Calculated properties

barium indium silicide BaInSi (space group P6_3/mmc, hexagonal) | DFT (r2SCAN) | interband ε2 at 3 eV 13 | interband ε2 at 5 eV 7.4
rubidium arsenide Rb3As (space group P6_3/mmc, hexagonal) | r2SCAN+rVV10 shifted to the HSE06 gap | calculated blueshift of the absorption onset from the bandgap 0.23 eV | lowest photon energy with direct absorption coefficient α_dir ≥ 10 μm⁻¹ 1.70 eV | coefficient of direct absorption for 589 nm light 19 per μm | theoretical maximum power conversion efficiency of a 0.5 μm thick solar cell from direct absorption 8.4 %
Fr3EuF6 (space group R-3m) | DFT (r2SCAN) | formation enthalpy -3.29 eV per atom
TiRhIrSn intermetallic (space group I-4m2, tetragonal) | DFT (r2SCAN) (remark: metallic, and in good metals electrons carry most of the heat) | B/G 2.37 | speed of longitudinal sound waves 5.29 km s⁻¹ | S-wave velocity VS 2.75 km s⁻¹ | average sound velocity 3.08 km s⁻¹ | Debye temp. 367 K | minimum lattice thermal conductivity κ_min 0.96 W/(m K)
cesium iron oxide Cs4FeO4 (space group P2_1/c, monoclinic) | hybrid DFT (HSE06) | largest absolute integrated magnetization in any Fe atomic sphere 3.05 Bohr magnetons | largest absolute integrated magnetization in any O atomic sphere 0.13 Bohr magnetons
C3 S2 Te1 Y6 (space group C2/m, monoclinic) | DFT (r2SCAN) | interband ε2 at 0.5 eV 2.5 | interband ε2 at 0.75 eV 6.0 | interband ε2 at 1 eV 6.6 | interband ε2 at 1.25 eV 6.5 | interband ε2 at 1.5 eV 6.5 | interband ε2 at 2 eV 7.8
RbSbSe2 (space group P-1), 121Sb Mössbauer spectrum | r2SCAN+rVV10 | mean IS (vs. InSb) -3.97 mm/s
Ba3Pt8Sn intermetallic (space group R3m, rhombohedral), Sn-119 Mossbauer data | DFT (r2SCAN) | Sn Mössbauer isomer shift with respect to CaSnO3 or SnO2 2.74 mm/s | QS(Sn) 0.92 mm/s | electric field gradient (EFG) Vzz at tin nuclei -11.1 ×10²¹ V/m² | ηQ(Sn) 0.00